Computed values

Task: estimate the r2SCAN+rVV10 result for GaN (wurtzite), Sc content 37.5% of cation sites (stress-free, Ga30Sc18N48 SQS supercell, one configuration).
Answer: ρ 5.005 g/cm^3, ω_eff,⊥ of the polar phonons (⊥ c) 539 cm^-1 and effective polar phonon frequency parallel to c 463 cm^-1

Q: What does CCSD(T)//ωB97X-D3(BJ) give for the gas-phase dissociative ionization e⁻ + GaMe → Ga + CH3⁺ + 2 e⁻ (remark: not checked against measurements)?
A: The reaction threshold energy from thermochemistry at 0 K is 12.47 eV.